First-principles data

r²SCAN on HSE06 geometries gives a defect pair of interstitial H and interstitial H in h-boron nitride [P6₃/mmc, #194] (at the measured lattice, charge +1, spin 1/2, about Cs symmetry, nucleus: N with 1 H at 1.03 Å and 3 B at 1.52 to 1.56 Å, 2.28 Å from the atom with the most spin) (remark: this charge is never the stable one; in a test radical the isotropic part was over 25% off the all-electron value) an a_iso(¹⁴N) of 18.5 MHz and a ¹⁴N anisotropic hyperfine constant b (A∥ = a + 2b) of 1.52 MHz. transition-state theory on rev-vdW-DF2//r²SCAN+rVV10 predicts that the reaction C2H5* → H* + C2H4(g) (β-hydride elimination; the group's β H atom goes to the C atom that bore the alkyl) at two neighbouring top atoms (C-C2H5 and C-H) on otherwise H-saturated 4H-SiC(000-1) (periodic surface cell, 0.98 nm²) (remark: not checked against measurements; a lower path may exist) has a log₁₀ of the first-order rate constant for barrier crossing at 1100 °C, in s⁻¹ of 1.2, a log₁₀ of the first-order rate constant for barrier crossing at 1350 °C, in s⁻¹ of 3.3 and a log₁₀ of the first-order rate constant for barrier crossing at 1600 °C, in s⁻¹ of 4.9. DD-RSH-CAM predicts that Zr on Al's site in AlSb [F-43m] (remark: this method missed its lab check) has a highest stable charge state of 1 e. r²SCAN-D4//ωB97X-D3(BJ) predicts that the gas-phase ion-pair formation e⁻ + ZrH2Cl2 → ZrHCl2⁺ + H⁻ + e⁻ (remark: not checked against measurements) has a reaction threshold energy from thermochemistry at 0 K of 9.83 eV. CCSD(T)//ωB97X-D3(BJ) gives gaseous CF3CH2CH3 (name: 1,1,1-trifluoropropane) an ionisation energy (vertical) of 13.20 eV and an ionization energy (adiabatic) of 11.74 eV. LAK on r²SCAN geometries gives an O atom (bonded to 3 Ga; 2.93 Å from the defect) at interstitial H (charge -1; as H on metal; nearest metals Ga at 1.8 Å, In at 2.0 Å, Ga at 2.8 Å, Ga at 3.0 Å and Ga at 3.2 Å) in amorphous phase of In-Ga-Zn-O with 2:3:1 cation stoichiometry (remark: such values missed their lab check; a learned potential made the glass; usually not the lowest form at this charge) a ¹⁷O NMR quadrupolar coupling parameter C_Q of 5.78 MHz. ωB97M-V/SMD//B3LYP-D4 gives the aqueous cleavage of the In-O bond of In(OH)2(H2O)-OSn(OH)3 (a cluster model of an oxide of In, Ga, Zn or Sn, such as IGZO or ITO) by HF with H3O⁺ (reactants plus 3 explicit H2O, preformed etchant complex conc. 1 M, incoming group attaches to the metal first) (remark: this method missed its lab check; includes the metal's uptake of water; the metal may hold too few waters; forms with a further bridge, which can be much lower, were left out) an electronic energy of the reactant complex relative to the isolated reactants of -245.0 kJ mol⁻¹, an electronic energy of TS1 (In–F bond formation) relative to the isolated reactants of -218.9 kJ mol⁻¹, a ΔEel of the intermediate vs. separated reactants (scissile bond intact, new non-aqua ligand on the metal) of -272.2 kJ mol⁻¹, an electronic energy ΔE of the second TS (rupture of the In–O bond) measured from the separated reactants of -210.0 kJ mol⁻¹ and a product complex (PC) electronic energy relative to infinitely separated reactants of -233.1 kJ mol⁻¹. HSE06-D3(BJ)//r²SCAN+rVV10 predicts that the reaction N-H* + SiMe2(tBu)(NMe2) → N-SiMe2(tBu)* + HNMe2 (SiMe2(tBu)(NMe2) = (tert-butyl)(dimethylamino)dimethylsilane) on amorphous Si3N4 with 4.3 NH2 and 4.3 NH per nm² (1.16 nm² cell) (remark: not checked against measurements; its edge-sharing tetrahedra may be unusually reactive; one patch of a glass that a learned potential made; the slab has a lower form) has a final-state energy with products adsorbed, relative to reactants at infinite separation of -1.10 eV, a ΔE_rxn (separated reactants → separated products) of -0.73 eV and a desorption energy of the gaseous by-product of 0.37 eV. scalar-relativistic PBE0 gives the isolated neutral Os–Pt diatomic system (unrestricted formalism, lowest electronic state obtained) (remark: unlike r2SCAN's) a N↑ − N↓ at 1 Å separation of 2. LAK predicts that Ti2Ni-type RhHf₂ (cell and coordinates from the r²SCAN meta-GGA) has a Fermi velocity averaged over the Fermi surface of 2.38 ×10⁵ m/s. r²SCAN-D4//ωB97X-D3(BJ) gives the dissociation of HCN into CH and N in the gas phase (parent molecule: hydrogen cyanide) (remark: not checked against measurements) a bond dissociation energy at 0 K of 9.55 eV. B2GP-PLYP-D3(BJ)//ωB97X-D3(BJ) gives dissociative electron attachment to gas-phase Sc(SH)₂ forming SH⁻ and Sc(SH) (remark: not checked against measurements; a ground state's spin is unsure) a reaction threshold energy from thermochemistry at 0 K of 1.67 eV.